Computed values

ordered Hf₀.₅Zr₀.₅TeSe, two-dimensional structure, +0.8% biaxial strain in its plane
functional: PBE
ΔE vs. the undeformed cell: 1.154 meV atom⁻¹
average in-plane stress σ2D (+ tensile, − compressive): 0.548 N/m

In2Ga2As3Sb [Pm], +1% biaxial strain in the (001) plane
functional: PBEsol+D3(BJ)
ΔE vs. the undeformed cell: 1.810 meV atom⁻¹
avg. in-plane stress (+ = tension): 1.167 GPa